Simulation summary

At the r²SCAN level, tetragonal Ir$_2$VZn in P4/mmm shows an electrons per atom (filled shells, V 3d) of 3.8, a band centre from the Fermi level (filled shells, V 3d) of -2.64 eV, an electrons per atom (filled shells, Ir 5d) of 8.1, a band centre from the Fermi level (filled shells, Ir 5d) of -3.16 eV, an electrons per atom (filled shells, Zn 3d) of 10 and a band centre from the Fermi level (filled shells, Zn 3d) of -7.22 eV.

According to r²SCAN, orthorhombic La$_2$NiZn$_3$ in Pmm2 (remark: elastically unstable) has a density of 6.73 g/cm³.